DFT results

alpha-quartz silicon(IV) oxide, B<sub>Si</sub>–N<sub>O</sub>, charge 0, spin 1, about C1 symmetry, nucleus: O with 2 Si at 1.59 to 1.62 Å, 2.73 Å from the atom with the most spin; r²SCAN on HSE06 geometries (remark: the ground state is unsure; HSE06, which gave the structure, may spread the hole too far; in a test radical the isotropic part was over 25% off the all-electron value); ¹⁷O isotropic hyperfine coupling constant -1.33 MHz; ¹⁷O dipolar hyperfine coupling T (A∥ = a<sub>iso</sub> + 2T) -2.80 MHz